DFT results

With r²SCAN, we obtain for diffusion of interstitial gold in bromellite (beryllium oxide) (path: the lowest for long-range travel within one plane, charge +1) (remark: a rival form or path lies close; not checked against measurements) a migration volume ΔVm = ∂Em/∂P of 2.0 Å³, a dE_m/dε for in-plane biaxial strain, (001) plane (ε > 0 in tension) of 82 meV/%, a min. dE_m/dε over orientations (uniaxial stress ∥ [100], tensile ε > 0) of -10 meV/% and a max. dE_m/dε over orientations (uniaxial stress ∥ [100], tensile ε > 0) of 85 meV/%.
Calculations on diffusion of interstitial palladium in B4 zinc oxide (path: the lowest for long-range travel within one plane, charge +1) with GGA-PBEsol (remark: a rival form or path lies close; not checked against measurements) yield a migration volume ΔVm = ∂Em/∂P of 0.1 Å³.
With GGA-PBEsol, we obtain for V_{W}-mediated Au_{W} diffusion in body-centered cubic tungsten (path: the lowest for long-range travel) (remark: this method missed its lab check) a migration volume ΔVm = ∂Em/∂P of 1.0 Å³, a strain derivative of the migration barrier for biaxial strain in the (110) plane (tensile positive), minimum over orientations of -80 meV/%, a strain derivative of the migration barrier for biaxial strain in the (110) plane (tensile positive), maximum over orientations of 59 meV/%, a min. dE_m/dε over orientations (uniaxial stress ∥ [100], tensile ε > 0) of -17 meV/% and a max. dE_m/dε over orientations (uniaxial stress ∥ [100], tensile ε > 0) of 8 meV/%.
With GGA-PBEsol, we obtain for Cl migration by the interstitial mechanism in cubic Sc2O3 (space group Ia-3) (path: the lowest for long-range travel, charge +1) (remark: a rival form or path lies close; not checked against measurements) a migration volume ΔVm = ∂Em/∂P of -4.3 Å³, a strain derivative of the migration barrier for biaxial strain in the (001) plane (tensile positive), minimum over orientations of -31 meV/%, a strain derivative of the migration barrier for biaxial strain in the (001) plane (tensile positive), maximum over orientations of 169 meV/%, a min. dE_m/dε over orientations (uniaxial stress ∥ [110], tensile ε > 0) of -122 meV/% and a max. dE_m/dε over orientations (uniaxial stress ∥ [110], tensile ε > 0) of 99 meV/%.
Calculations on In migration by the interstitial mechanism in HfSiO4 (space group I41/amd) (path: the lowest for long-range travel along one line, charge +1) with HSE (remark: a rival form or path lies close; not checked against measurements) yield a migration volume ΔVm = ∂Em/∂P of 0.1 Å³, a dE_m/dε for in-plane biaxial strain, (001) plane (ε > 0 in tension) of 1 meV/% and a change in migration barrier per unit tensile strain, uniaxial stress along [100] of 0 meV/%.
With GGA-PBEsol, we obtain for diffusion of interstitial sulfur in argutite (germania) (path: the lowest for long-range travel along one line, charge 0) (remark: a rival form or path lies close; not checked against measurements) a migration volume ΔVm = ∂Em/∂P of -1.9 Å³, a dE_m/dε for in-plane biaxial strain, (001) plane (ε > 0 in tension) of 127 meV/% and a change in migration barrier per unit tensile strain, uniaxial stress along [100] of 31 meV/%.
With RPBE, we obtain for V_{Ta}-mediated Au_{Ta} diffusion in theta-tantalum nitride (space group P-6m2) (path: the lowest for long-range travel within one plane) (remark: a rival form or path lies close; not checked against measurements) a migration volume ΔVm = ∂Em/∂P of 1.1 Å³, a dE_m/dε for in-plane biaxial strain, (001) plane (ε > 0 in tension) of -95 meV/%, a min. dE_m/dε over orientations (uniaxial stress ∥ [100], tensile ε > 0) of -89 meV/% and a max. dE_m/dε over orientations (uniaxial stress ∥ [100], tensile ε > 0) of 77 meV/%.
With r²SCAN, we obtain for diffusion of interstitial argon in zinc-blende indium phosphide (path: the lowest for long-range travel, charge 0) (remark: a rival form or path lies close; this method missed its lab check) a migration volume ΔVm = ∂Em/∂P of 5.3 Å³, a strain derivative of the migration barrier for biaxial strain in the (001) plane (tensile positive), minimum over orientations of -42 meV/%, a strain derivative of the migration barrier for biaxial strain in the (001) plane (tensile positive), maximum over orientations of -10 meV/%, a min. dE_m/dε over orientations (uniaxial stress ∥ [110], tensile ε > 0) of -57 meV/% and a max. dE_m/dε over orientations (uniaxial stress ∥ [110], tensile ε > 0) of 28 meV/%.
Calculations on V_{Pt}-mediated Mo_{Pt} diffusion in face-centered cubic platinum (path: the lowest for long-range travel) with RPBE (remark: an unconfirmed saddle; the same calculation in PBEsol missed its lab check) yield a migration volume ΔVm = ∂Em/∂P of 4.0 Å³, a strain derivative of the migration barrier for biaxial strain in the (111) plane (tensile positive), minimum over orientations of -64 meV/%, a strain derivative of the migration barrier for biaxial strain in the (111) plane (tensile positive), maximum over orientations of -22 meV/%, a min. dE_m/dε over orientations (uniaxial stress ∥ [100], tensile ε > 0) of -95 meV/% and a max. dE_m/dε over orientations (uniaxial stress ∥ [100], tensile ε > 0) of 33 meV/%.
Calculations on diffusion of interstitial germanium in rhombohedral perovskite LAO (path: the lowest for long-range travel, charge 0) with GGA-PBEsol (remark: rough, as the host's stress is far from linear; depends on the cell's size; a rival form or path lies close; not checked against measurements) yield a migration volume ΔVm = ∂Em/∂P of 13.1 Å³, a dE_m/dε for in-plane biaxial strain, (001) plane (ε > 0 in tension) of -291 meV/%, a min. dE_m/dε over orientations (uniaxial stress ∥ [100], tensile ε > 0) of -163 meV/% and a max. dE_m/dε over orientations (uniaxial stress ∥ [100], tensile ε > 0) of 73 meV/%.